Li2HgSn [Fm-3m]
functional: r2SCAN+rVV10
formation enthalpy: -0.3 eV per atom

Ca4MgRh6Sb6 [Im-3m]
functional: DFT (r2SCAN)
formation enthalpy: -0.8 eV per atom